[scalar-relativistic LDA] pair of neutral Pt atoms in vacuum, vs. Ecm, classical scattering on the repulsive part of V(r), lowest state found (remark: not checked against measurements): momentum-transfer cross section (at 100 eV) = 5.49 Å², momentum-transfer cross section (at 300 eV) = 3.74 Å², momentum-transfer cross section (at 1000 eV) = 2.27 Å², momentum-transfer cross section (at 3000 eV) = 1.34 Å²
[scalar-relativistic CCSD(T)] an isolated pair of neutral Kr and Nb atoms, lowest electronic state found, classical scattering by the repulsive part of the potential, by centre-of-mass energy (remark: not checked against measurements): momentum-transfer cross section (at 100 eV) = 4.99 Å², momentum-transfer cross section (at 300 eV) = 3.06 Å², momentum-transfer cross section (at 1000 eV) = 1.60 Å², momentum-transfer cross section (at 3000 eV) = 0.835 Å²
[scalar-relativistic CCSD(T)] isolated Ba⁰–Re⁰ atom pair, vs. Ecm, classical scattering on the repulsive part of V(r), lowest state found (remark: not checked against measurements): momentum-transfer cross section (at 100 eV) = 5.72 Å², momentum-transfer cross section (at 300 eV) = 3.80 Å²
[scalar-relativistic ωB97M-V] isolated Ne⁰–Cs⁰ atom pair, vs. Ecm, classical scattering on the repulsive part of V(r), lowest state found (remark: not checked against measurements): momentum-transfer cross section (at 100 eV) = 3.62 Å², momentum-transfer cross section (at 300 eV) = 2.16 Å², momentum-transfer cross section (at 1000 eV) = 1.07 Å²
[scalar-relativistic MP2] isolated S⁰–Tl⁰ atom pair, vs. Ecm, classical scattering on the repulsive part of V(r), lowest state found (remark: not checked against measurements): momentum-transfer cross section (at 100 eV) = 4.33 Å², momentum-transfer cross section (at 300 eV) = 2.70 Å², momentum-transfer cross section (at 1000 eV) = 1.47 Å²
[scalar-relativistic CCSD(T)] isolated P⁰–Mo⁰ atom pair, vs. Ecm, classical scattering on the repulsive part of V(r), lowest state found (remark: not checked against measurements; less sure, as one determinant describes the pair poorly): momentum-transfer cross section (at 100 eV) = 3.82 Å², momentum-transfer cross section (at 300 eV) = 2.32 Å², momentum-transfer cross section (at 1000 eV) = 1.14 Å², momentum-transfer cross section (at 3000 eV) = 0.549 Å²
[scalar-relativistic ωB97M-V] an isolated pair of neutral Rb and Ru atoms, lowest electronic state found, classical scattering by the repulsive part of the potential, by centre-of-mass energy (remark: not checked against measurements): momentum-transfer cross section (at 100 eV) = 4.68 Å², momentum-transfer cross section (at 300 eV) = 3.02 Å², momentum-transfer cross section (at 1000 eV) = 1.68 Å², momentum-transfer cross section (at 3000 eV) = 0.873 Å²
[scalar-relativistic LDA] isolated B⁰–Lu⁰ atom pair, vs. Ecm, classical scattering on the repulsive part of V(r), lowest state found (remark: not checked against measurements): momentum-transfer cross section (at 100 eV) = 2.43 Å², momentum-transfer cross section (at 300 eV) = 1.43 Å², momentum-transfer cross section (at 1000 eV) = 0.689 Å², momentum-transfer cross section (at 3000 eV) = 0.315 Å²
[scalar-relativistic LDA] isolated Pd⁰–Ba⁰ atom pair, vs. Ecm, classical scattering on the repulsive part of V(r), lowest state found (remark: not checked against measurements): momentum-transfer cross section (at 100 eV) = 5.15 Å², momentum-transfer cross section (at 300 eV) = 3.47 Å², momentum-transfer cross section (at 1000 eV) = 2.01 Å², momentum-transfer cross section (at 3000 eV) = 1.09 Å²
[scalar-relativistic r2SCAN] isolated V⁰–Ba⁰ atom pair, vs. Ecm, classical scattering on the repulsive part of V(r), lowest state found (remark: not checked against measurements): momentum-transfer cross section (at 100 eV) = 4.58 Å², momentum-transfer cross section (at 300 eV) = 2.83 Å², momentum-transfer cross section (at 1000 eV) = 1.48 Å², momentum-transfer cross section (at 3000 eV) = 0.774 Å²
[scalar-relativistic r2SCAN] isolated F⁰–Ni⁰ atom pair, vs. Ecm, classical scattering on the repulsive part of V(r), lowest state found (remark: not checked against measurements): momentum-transfer cross section (at 100 eV) = 2.24 Å², momentum-transfer cross section (at 300 eV) = 1.29 Å², momentum-transfer cross section (at 1000 eV) = 0.632 Å², momentum-transfer cross section (at 3000 eV) = 0.290 Å²
[scalar-relativistic Hartree-Fock] isolated Si⁰–Tc⁰ atom pair, vs. Ecm, classical scattering on the repulsive part of V(r), lowest state found (remark: not checked against measurements): momentum-transfer cross section (at 100 eV) = 3.78 Å², momentum-transfer cross section (at 300 eV) = 2.27 Å², momentum-transfer cross section (at 1000 eV) = 1.11 Å², momentum-transfer cross section (at 3000 eV) = 0.533 Å²
[scalar-relativistic ωB97M-V] isolated Sr⁰–Lu⁰ atom pair, vs. Ecm, classical scattering on the repulsive part of V(r), lowest state found (remark: not checked against measurements): momentum-transfer cross section (at 100 eV) = 5.14 Å², momentum-transfer cross section (at 300 eV) = 3.22 Å², momentum-transfer cross section (at 1000 eV) = 1.80 Å², momentum-transfer cross section (at 3000 eV) = 1.00 Å²
[scalar-relativistic Hartree-Fock] isolated Ne⁰–Pd⁰ atom pair, vs. Ecm, classical scattering on the repulsive part of V(r), lowest state found (remark: not checked against measurements): momentum-transfer cross section (at 100 eV) = 3.22 Å², momentum-transfer cross section (at 300 eV) = 1.89 Å², momentum-transfer cross section (at 1000 eV) = 0.942 Å², momentum-transfer cross section (at 3000 eV) = 0.443 Å²
[scalar-relativistic ωB97M-V] an isolated pair of neutral Pd and Xe atoms, lowest electronic state found, classical scattering by the repulsive part of the potential, by centre-of-mass energy (remark: not checked against measurements): momentum-transfer cross section (at 100 eV) = 5.39 Å², momentum-transfer cross section (at 300 eV) = 3.56 Å², momentum-transfer cross section (at 1000 eV) = 2.03 Å², momentum-transfer cross section (at 3000 eV) = 1.10 Å²
[scalar-relativistic r2SCAN] isolated Sr⁰–Re⁰ atom pair, vs. Ecm, classical scattering on the repulsive part of V(r), lowest state found (remark: not checked against measurements): momentum-transfer cross section (at 100 eV) = 4.97 Å², momentum-transfer cross section (at 300 eV) = 3.25 Å², momentum-transfer cross section (at 1000 eV) = 1.87 Å², momentum-transfer cross section (at 3000 eV) = 1.03 Å²
[scalar-relativistic CCSD(T)] an isolated pair of neutral He and O atoms, lowest electronic state found, classical scattering by the repulsive part of the potential, by centre-of-mass energy (remark: not checked against measurements): momentum-transfer cross section (at 100 eV) = 0.546 Å², momentum-transfer cross section (at 300 eV) = 0.258 Å², momentum-transfer cross section (at 1000 eV) = 0.0832 Å², momentum-transfer cross section (at 3000 eV) = 0.0214 Å²
[scalar-relativistic CCSD(T)] an isolated pair of neutral Pd and Ta atoms, lowest electronic state found, classical scattering by the repulsive part of the potential, by centre-of-mass energy (remark: not checked against measurements; less sure, as one determinant describes the pair poorly): momentum-transfer cross section (at 100 eV) = 4.85 Å², momentum-transfer cross section (at 300 eV) = 3.26 Å², momentum-transfer cross section (at 1000 eV) = 1.95 Å², momentum-transfer cross section (at 3000 eV) = 1.11 Å²
[scalar-relativistic MP2] isolated Ne⁰–I⁰ atom pair, vs. Ecm, classical scattering on the repulsive part of V(r), lowest state found (remark: not checked against measurements): momentum-transfer cross section (at 100 eV) = 3.50 Å², momentum-transfer cross section (at 300 eV) = 2.13 Å², momentum-transfer cross section (at 1000 eV) = 1.05 Å², momentum-transfer cross section (at 3000 eV) = 0.489 Å²
[scalar-relativistic LDA] isolated B⁰–Ni⁰ atom pair, vs. Ecm, classical scattering on the repulsive part of V(r), lowest state found (remark: not checked against measurements): momentum-transfer cross section (at 100 eV) = 1.69 Å², momentum-transfer cross section (at 300 eV) = 0.985 Å², momentum-transfer cross section (at 1000 eV) = 0.443 Å², momentum-transfer cross section (at 3000 eV) = 0.180 Å²
[scalar-relativistic PBE0] isolated Ru⁰–La⁰ atom pair, vs. Ecm, classical scattering on the repulsive part of V(r), lowest state found (remark: not checked against measurements): momentum-transfer cross section (at 100 eV) = 4.94 Å², momentum-transfer cross section (at 300 eV) = 3.39 Å², momentum-transfer cross section (at 1000 eV) = 1.97 Å², momentum-transfer cross section (at 3000 eV) = 1.07 Å²
[scalar-relativistic Hartree-Fock] isolated K⁰–Y⁰ atom pair, vs. Ecm, classical scattering on the repulsive part of V(r), lowest state found (remark: not checked against measurements): momentum-transfer cross section (at 100 eV) = 4.58 Å², momentum-transfer cross section (at 300 eV) = 2.60 Å², momentum-transfer cross section (at 1000 eV) = 1.26 Å², momentum-transfer cross section (at 3000 eV) = 0.600 Å²
[scalar-relativistic PBE0] isolated Cu⁰–Mo⁰ atom pair, vs. Ecm, classical scattering on the repulsive part of V(r), lowest state found (remark: not checked against measurements): momentum-transfer cross section (at 100 eV) = 3.90 Å², momentum-transfer cross section (at 300 eV) = 2.45 Å², momentum-transfer cross section (at 1000 eV) = 1.38 Å², momentum-transfer cross section (at 3000 eV) = 0.749 Å²
[scalar-relativistic MP2] isolated Na⁰–I⁰ atom pair, vs. Ecm, classical scattering on the repulsive part of V(r), lowest state found (remark: not checked against measurements; less sure, as one determinant describes the pair poorly): momentum-transfer cross section (at 3000 eV) = 0.521 Å²